Calculated properties

ordered In0.6Ga0.4As (Imm2, #44)
functional: PET-OMAD-S+D3(BJ) (machine-learned potential)
G_VRH: 28.13 GPa
Hill-averaged Young's modulus: 73.36 GPa
Hill-averaged Poisson ratio: 0.304
Vickers hardness H_V from an empirical formula: 4.247 GPa
longitudinal acoustic velocity (polycrystalline average): 4.196 km/s
polycrystalline transverse sound velocity: 2.226 km/s

ordered Y2Se0.5S0.5Te2(100) slab (Imm2, #44), 6.7 Å thick
functional: r2SCAN
electron affinity (EA): 3.45 eV

Mo5W2 (C2/m, #12)
functional: SevenNet-l3i5 (machine-learned potential)
remark: without LO-TO splitting
highest optical phonon frequency at Γ: 204 cm^-1

GeCSi6 (R3)
functional: PBEsol
mean density of states in a window of roughly ±0.4 eV centred on E_F: 0.134 states/eV per atom

O4TiV (Pc, #7), neutral Va_Ti defect, vs. pure elements, 36 atoms/cell
functional: PBE
remark: doubtful
E_f: 6.13 eV

β-Co(001) slab, 8.7 Å thick
functional: PET-OMat-S (machine-learned potential)
surface formation energy: 2.61 J m⁻²
measured: Co (Fm-3m): mean surface energy = 1.95 J/m² (solid-vapour, near melting point)

Ni2TlS2 (I4/mmm), (101) surface, 7.1 Å film
functional: r2SCAN
work function Φ: 4.79 eV

HfN3VZr (P3m1, #156)
functional: RPBE
remark: doubtful
mean density of states in a window of roughly ±0.4 eV centred on E_F: 0.547 states/eV per atom

InAlPAs (R3m), (11-20) surface, 8.1 Å film
functional: PBEsol
surface formation energy: 0.64 J m⁻²

hcp Ru(10-10) slab (P63/mmc, #194), 14.1 Å thick
functional: PBEsol
remark: doubtful: it includes the strain energy of another functional's geometry
surface formation energy: 3.45 J m⁻²

CMo3N3Nb (P3m1, #156), Se_N defect (site 2 of 3), substitution level 1/12
functional: PBEsol
mean density of states in a window of roughly ±0.4 eV centred on E_F: 0.399 states/eV per atom

half-Heusler CoSbZr(110) slab, 10.8 Å thick
functional: r2SCAN
remark: doubtful: the gap is so narrow that the bands may be crossed or inverted
calculated minimum direct energy gap: 0.327 eV

GaMnNi2(100) slab (I4/mmm, #139), 5.6 Å thick
functional: PBEsol
mean nearest-neighbor separation: 2.440 Å
slab thickness between the outermost nuclei: 3.951 Å
shortest interatomic distance d_min: 2.362 Å

SeTi(001) slab (Pnma, #62), 9.4 Å thick
functional: r2SCAN
surface formation energy: 1.11 J m⁻²

Al3CoNiRh (Immm, #71)
functional: PBEsol
lattice constant a: 4.098 Å
lattice constant b: 5.777 Å
c-axis lattice parameter: 12.30 Å

BN (Fmm2, #42)
functional: rev-vdW-DF2
lattice constant a: 2.514 Å
lattice constant b: 6.597 Å
c-axis lattice parameter: 4.348 Å
ρ: 2.286 g/cc
mean nearest-neighbor separation: 1.450 Å
average spacing between neighboring layers: 3.299 Å
measured: BN (phase not stated): density = 2.27 g/cm³ (ceramic)

Ca2F6Sr(100) slab (I4/mmm, #139), 7.8 Å thick
functional: PBEsol
ionization energy: 6.74 eV

corundum-type Ti2O3 (R-3c), (0001) surface, 9.3 Å film
functional: revPBE
mean density of states in a window of roughly ±0.2 eV centred on E_F: 1.053 states/eV per atom

Hf4Te3Se5, sheet
functional: PBE
E_form: -1.14 eV atom⁻¹

zinc-blende GaAs (F-43m)
functional: MS2
remark: doubtful: it includes the strain energy of another functional's geometry
E_form: -0.34 eV atom⁻¹
measured: formation enthalpy = -17 kcal/mol (298 K)

ordered Na0.5Li0.5NbO3 (R3, #146)
functional: SCAN
remark: doubtful: it includes the strain energy of another functional's geometry
E_form: -2.84 eV atom⁻¹

Sb3SiZr5 (P63/mcm, #193)
functional: LDA
E_form: -0.92 eV atom⁻¹

Ac(110) slab (Fm-3m, #225), 7.8 Å thick
functional: r2SCAN
remark: doubtful
mean density of states in a window of roughly ±0.2 eV centred on E_F: 1.656 states/eV per atom

CoGePtSi (Pm, #6), Ga_Si defect (site 1 of 2), 25% Ga-doped
functional: r2SCAN
mean density of states in a window of roughly ±0.4 eV centred on E_F: 0.283 states/eV per atom

Al2CuNi(110) slab (P4/mmm, #123), 6.1 Å thick
functional: PBEsol
work function Φ: 4.71 eV

ordered W0.5Mo0.5Si2 (Fddd, #70), Pb_Mo defect, substitution level 1/4
functional: WC
remark: doubtful: it includes the strain energy of another functional's geometry
ΔE_sub: 7.69 eV

Li2RuSb2 (Cmcm)
functional: vdW-DF-cx
mean density of states in a window of roughly ±0.4 eV centred on E_F: 0.495 states/eV per atom

Ca3NSb (Pm-3m), Sn substituting for Sb, 1 in 7
functional: PBE
lattice constant a: 4.877 Å
mean dopant-site bond length (CN = 12): 3.433 Å
ΔV/V (per-atom volumes): 0.223 %

CN2Ta3 (R32, #155), B_N defect, substitution level 1/8
functional: optB88-vdW
mean density of states in a window of roughly ±0.4 eV centred on E_F: 0.533 states/eV per atom

MoRuSi(110) slab (F-43m, #216), 10.2 Å thick
functional: PBEsol
mean density of states in a window of roughly ±0.2 eV centred on E_F: 0.648 states/eV per atom

AsGaNi2(010) slab (Pmn21, #31), 10.9 Å thick
functional: vdW-DF2
work function Φ: 4.31 eV

AgHfRbTe3(010) slab (P21/m, #11), 4.2 Å thick
functional: PBEsol
ionization energy: 5.23 eV